CuAl(11-2)/SrBiO3(10-1) interface; r²SCAN+rVV10; minimum interfacial distance: 1.71 angstrom; potential step due to the interface dipole: 0.48 eV